Calculated properties

GaSi6P in R3m; DFT (r2SCAN); cell volume per atom: 20.1 A^3/atom
Ag₃Sn₅P₆ in I-43m; r2SCANh; cell volume per atom: 23.2 A^3/atom
Be₂GaPN₄ in I-42m; DFT (r2SCAN); cell volume per atom: 8.6 A^3/atom
WSi2N4 in P63/mmc; r2SCAN+rVV10; cell volume per atom: 10.2 A^3/atom
CsTa₆Te₁₂ in P-1; r2SCAN+rVV10; cell volume per atom: 33.8 A^3/atom
zirconium(II) bromide (ZrBr₂) in P6₃/mmc; HSE06+D3; cell volume per atom: 23.4 A^3/atom
Heusler Co2MnSb in Fm-3m; DFT (r2SCAN); cell volume per atom: 13.3 A^3/atom
Be₄Si₃BC₃N in P6₃mc; DFT (r2SCAN); cell volume per atom: 8.7 A^3/atom
MgMo₃F₂₀ in C2/m; r2SCAN+U+rVV10; cell volume per atom: 13.6 A^3/atom
Hf₆Ti₂N₉ in Immm; DFT (r2SCAN); cell volume per atom: 11.7 A^3/atom
Ba₂RuGe₃ in P-62m; DFT (r2SCAN); cell volume per atom: 28.7 A^3/atom
GeSi₅C₆ in P-4m2; r2SCAN+rVV10; cell volume per atom: 10.6 A^3/atom